compound  space group  case  experimental value  theory  calculated band gap [eV]
LBO (LiB3O5)  Pna21  on the r2SCAN structure  optical gap = 8.0 eV (single crystal, absorption edge at 155 nm)  DD-RSH-CAM  11.06
phosphorus pentaselenide  P21/c  -  -  vdW-DF2  0.98
Tl-2212 (Tl-2212)  -  -  -  revPBE+D3  0.00
Sn2Ga2S5  Pna21  r²SCAN-relaxed geometry  Sn2Ga2S5 (orthorhombic): band gap = 2.02 eV  G₀W₀@HSE06  2.77